Within HISS, Cd on Al's site in alpha-Al2O3 [R-3c] (net spin 2 μB at charge +1 and 1 μB at charge 0) (remark: such barriers missed their lab check, and real ones can be far lower) is found to have a classical barrier for hole capture at charge state 0 (configuration-coordinate diagram) of 0.02 eV and a Marcus barrier height for hole trapping at the defect with charge 0 of 0.01 eV.

A substitutional titanium impurity in diamond-cubic germanium [Fd3̄m] (total magnetic moment 1 μB for q = -1 and 2 μB for q = -2, metastable configuration at q = -1) was studied in HSE06 hybrid DFT (remark: it has rearranged away from the named sites; a lower state was found; one charge would lose its carrier to a band; this level is far from its measurements; such barriers missed their lab check, and real ones can be far lower), where its classical activation energy for electron capture at charge -1, from the CC diagram equals 0.05 eV, its Marcus barrier for conduction-band electron capture by the -1 charge state equals 0.05 eV and its Marcus barrier height for hole trapping at the defect with charge -2 equals 2.27 eV.

Within HSE06 hybrid DFT, a nitrogen self-interstitial in hexagonal gallium mononitride (total magnetic moment 2 μB for q = +1 and 1 μB for q = 0) (remark: from an extrapolated curve; such barriers missed their lab check, and real ones can be far lower) is found to have a classical activation energy for electron capture at charge +1, from the CC diagram of 0.04 eV and a classical barrier for hole capture at charge state 0 (configuration-coordinate diagram) of 0.26 eV.

Hydrogen at an interstitial site next to a substitutional gold impurity in elemental silicon-I (total magnetic moment 1 μB for q = +1 and 2 μB for q = 0) was studied in DD-r²SCAN (remark: the spin is unsure; from an extrapolated curve; such barriers missed their lab check, and real ones can be far lower), where its classical barrier for hole capture at charge state 0 (configuration-coordinate diagram) equals 0.06 eV.